Calculations on CoNiAl2 (P4/mmm) (lattice parameters set to CoNiZn2 values) with rSCAN yield an electronic DOS in a window of about ±0.2 eV centered on the Fermi energy of 0.248 states/eV per atom, a mean magnitude of the group velocity on the Fermi surface of 8.050 10⁵ m/s, a spin polarization around the Fermi energy of 33.05 % and a highest spin moment of any atom of 0.953 Bohr magnetons.